Within PBEsol, the (10-11) surface of Cu2Ga (R3m) is found to have a surface energy σ of 1.52 J m-2.
The (10-2) surface of La8Sc8SbAsSe12S8Br2 (P1) was studied in r2SCAN, where its surface energy σ equals 0.65 J m-2.